Compound, Symmetry, Case, Method, Remark, Result
Hf3Ti3Ir2, R32, -, MACE-MPA-0 (machine-learned potential), doubtful: it relaxed to a cell whose proportions differ from the given one's by over 8%, elastic constant C11 170.2 GPa; elastic constant C12 108.6 GPa; elastic constant C13 129.5 GPa; elastic constant C33 176.9 GPa; elastic constant C44 -2.29 GPa
Fe₂Ni₃Pd₃, "Pmmm, #47", -, r2SCAN+rVV10, -, magnetic moment 1.2 μB/atom
CaMgO₆Sn₂, "Pmn2₁, #31", -, MACE-MPA-0 (machine-learned potential), -, bulk modulus 152 GPa
Hf₅Si₃, "P6₃/mcm, #193", at the lattice parameters of Ti₅Si₃, mBEEF, -, calculated band gap 0.0 eV
Pb₅S₆Sn, "P2/m, #10", -, DFT-r2SCAN, -, lattice constant a 7.287 Å; lattice constant b 4.207 Å; lattice constant c 10.30 Å; density 7.083 g/cm³; mean distance to the nearest neighbour 2.959 Å; β of the conventional cell 90.01 °
AsBiZr₂, "R-3m, #166", -, PET-MAD-S 1.6 (machine-learned potential), -, shear modulus (Hill average) 43.45 GPa; Young's modulus (Hill average) 112.9 GPa; elastic constant C11 147.4 GPa; elastic constant C12 55.24 GPa; elastic constant C13 74.18 GPa; elastic constant C33 140.2 GPa
HfIrMnSn, "F-43m, #216", -, MVS, doubtful, electron effective mass 0.18 m_e
3R-NbS2, R3m, +2% uniaxial strain along [11-20], DFT (LDA), -, "mean Fermi velocity 2.521 10⁵ m/s; energy relative to the unstrained cell 3.652 meV/atom; uniaxial stress, positive in tension 3.151 GPa"